DFT results

rhombohedral Mn4Hg3S3Te4 (#160) was studied in PET-OMat-S (machine-learned potential), where its volume equals 29.5 Å³/atom. trigonal Ru2SrSe6 (#162) was studied in MACE-MPA-0 (machine-learned potential), where its volume equals 23.8 Å³/atom. Y4GeBiSe2 (Imma) (Imma order with 46% unlike pairs) was studied in DFT-PBEsol, where its volume equals 25.3 Å³/atom. Ga7P2N4Sb (R3m) was studied in hybrid DFT (HSE06), where its volume equals 16.1 Å³/atom.